Computed values

LDA gives HfTaNbC3 (Imm2, no. 44) (-1% uniaxial strain along [100]) a density of states within about 0.2 eV of the Fermi energy of 0.303 states/eV per atom. BLYP predicts that RhPt5 (C2/m, no. 12) has a density of states within about 0.2 eV of the Fermi energy of 2.136 states/eV per atom. r2SCAN predicts that Fe5In (P-3m1, no. 164) has a density of states within about 0.2 eV of the Fermi energy of 0.389 states/eV per atom, a spin polarization around the Fermi energy of -18.09 % and a maximum site-projected spin moment of 2.900 μB. optPBE-vdW gives TaIr2 (Cmcm) a density of states within about 0.2 eV of the Fermi energy of 0.735 states/eV per atom. optB88-vdW predicts that RuNiAl2 (Fm-3m, no. 225) has a density of states within about 0.2 eV of the Fermi energy of 0.422 states/eV per atom and a mean magnitude of the group velocity on the Fermi surface of 4.371 10⁵ m/s. PBEsol gives Mo3Rh2Co (P-6m2, no. 187) (at 2 GPa) a density of states within about 0.2 eV of the Fermi energy of 0.946 states/eV per atom, a spin polarization around the Fermi energy of -9.26 % and a maximum site-projected spin moment of 0.432 μB. HSE06 predicts that Nb2CrMn (Fm-3m, no. 225) (+1% uniaxial strain along [001]) has a density of states within about 0.2 eV of the Fermi energy of 0.699 states/eV per atom, a mean magnitude of the group velocity on the Fermi surface of 4.825 10⁵ m/s, a strain energy of 1.577 meV atom⁻¹ and a tension-positive uniaxial stress of 3.728 GPa. r2SCAN predicts that TaRh2 (Cmmm, no. 65) (-1.6% biaxial strain in the (001) plane) has a density of states within about 0.2 eV of the Fermi energy of 0.477 states/eV per atom, a strain energy of 9.790 meV atom⁻¹ and an average in-plane stress (σ_xx + σ_yy)/2 (tensile > 0) of -6.787 GPa. r2SCAN+SOC predicts that VPt3 (Pm-3m, no. 221) has a density of states within about 0.2 eV of the Fermi energy of 0.918 states/eV per atom, a maximum site-projected spin moment of 1.681 μB and a maximum absolute local orbital moment of 0.049 μB. When VPt3 (phase not stated) is measured, the ordered moment is 1 μB (for V, 1.7 K, atomically ordered). optPBE-vdW predicts that BaCuSn3 (I4mm, no. 107) has a density of states within about 0.2 eV of the Fermi energy of 0.304 states/eV per atom. r2SCAN predicts that Hf4CoP (I422) has a density of states within about 0.2 eV of the Fermi energy of 0.863 states/eV per atom, an isotropically averaged Drude plasma energy of 2.385 eV, an intraband plasma frequency ω_p (E ∥ ab) of 2.180 eV, a free-carrier plasma energy in the c direction of 2.750 eV, a (ρλ)_avg over directions of 19.92 10⁻¹⁶ Ω m² and an in-plane ρ_0 × λ (⊥ c) of 22.03 10⁻¹⁶ Ω m². BLYP gives Mo2Rh (Cmme, no. 67) a density of states within about 0.2 eV of the Fermi energy of 0.799 states/eV per atom.